Simulation summary

Formula & Space group & System & Method & Remark & Result \\
\hline
scheelite-type hafnium germanate & - & (101) surface, t$_{film}$ = 4.4 Å & vdW-DF3-opt1 & doubtful: it includes the strain energy of another functional's geometry & surface formation energy 1.44 J/m2 \\
orthorhombic Nb$_4$SiC$_2$ & Cmcm, #63 & point defect $\mathrm{V_{Nb}}^{×}$ (16-fold site), 42-atom simulation cell, with respect to the elemental phases & GGA-PBEsol & - & formation energy 3.20 eV \\
TiCoP & Pnma & (010) surface, 3.5 Å film & HSE06 & - & calculated bandgap 0.00 eV \\
hexagonal Mo$_3$NbS$_2$Se$_6$ & P$\bar{6}$m2, #187 & point defect $\mathrm{Te_{Se}}$ (site 3 of 3), 1 out of 18 & rev-vdW-DF2 & - & density of states within about 0.4 eV of the Fermi energy 0.205 states/eV per atom \\
LaZn2Al2 & I4/mmm & Hg substituting for Al, 1 in 10 & r2SCAN+SOC & - & density of states within about 0.4 eV of the Fermi energy 0.331 states/eV per atom \\
orthorhombic VAu$_2$BaSe$_4$ & I222, #23 & (001) surface, t$_{film}$ = 8.3 Å & GGA-PBEsol & - & density of states within about 0.2 eV of the Fermi energy 0.430 states/eV per atom; electron spin polarization in an energy window around E$_F$ 99.99 %; maximum local spin moment 1.078 μB \\
orthorhombic zinc metatitanate & Cmc2$_1$, #36 & (110) surface, t$_{film}$ = 11.8 Å & HSE06 & - & ionisation energy 8.08 eV \\
monoclinic HgCd$_4$Se$_2$Te$_3$ & Cm, #8 & point defect $\mathrm{As_{Te}}$ (site 2 of 3), 1 out of 9 & MACE-MPA-0+D3(BJ) (machine-learned potential) & - & substitution energy E$_{sub}$ 0.70 eV \\
Ca3Ir2B & C2/c & (100) surface, 13.4 Å film & r2SCAN+D3(BJ)-ATM & - & calculated bandgap 0.00 eV \\
orthorhombic Ni$_5$Fe & Cmmm, #65 & (010) surface, t$_{film}$ = 20.8 Å & LDA & - & magnetic moment 0.97 μB per atom \\
tetragonal Rh$_2$CaSi$_2$ & I4/mmm, #139 & (100) surface, t$_{film}$ = 6.1 Å & SCAN+rVV10 & doubtful: it includes the strain energy of another functional's geometry & surface formation energy 2.00 J/m2 \\
CoCu3 & C2/m & (010) surface, 4.9 Å film & r²SCAN & - & magnetic moment 0.49 μB per atom \\